Calculated properties

[RPBE//rev-vdW-DF2] CH₃CH(O)CH₂NCH₂ on δ-Ni₂Si(100), Ni-terminated, in the b < a < c axis setting (remark: the same calculation in rev-vdW-DF2 missed its lab check): formation energy (against CH4(g), NH3(g), H2O(g) and H2(g)) = 4.92 eV
[optB88-vdW//rev-vdW-DF2] atomic H adsorbed on Mo/N-terminated β-Mo2N(001) (remark: the same calculation in rev-vdW-DF2 missed its lab check): formation energy (against H2(g)) = -0.40 eV
[rev-vdW-DF2] cyclo[C(CCH3)CCHCHCH] adsorbed on Al/Ni-terminated NiAl(110) (remark: this method missed its lab check): formation energy (against CH4(g) and H2(g)) = 8.10 eV
[RPBE//rev-vdW-DF2] adsorbed CH₃CH₂C on Ni/Si-terminated NiSi(111) (remark: the same calculation in rev-vdW-DF2 missed its lab check): formation energy (against CH4(g) and H2(g)) = 3.04 eV